Formula	Space group	Theory	Remark	Alloy formation enthalpy from the P4̄3m parent compounds BeHg₃S₄ and BePb₃S₄ [meV atom⁻¹]
tetragonal BeHgPb₂S₄	P4̄2m, tetragonal	DFT-HSE06	doubtful: it includes the strain energy of another functional's geometry	14.94